crystal; system; functional; remark; transition level above valence band of Si0.5Ge0.5 (-1/-2) [eV]; transition level below conduction band of Si0.5Ge0.5 (-1/-2) [eV]; transition level above valence band of amorphous SiO2 (-1/-2) [eV]; transition level below conduction band of amorphous SiO2 (-1/-2) [eV]
a Si vacancy near the interface of SiO2 on Si0.5Ge0.5(001) strained to Si; 2.2 Å into the Si0.5Ge0.5 from interface 1, at a site bonded to 2 Ge + 2 Si; hybrid DFT (HSE06); "one site in one model; this method missed its lab check"; 0.68; 0.05; 4.67; 2.80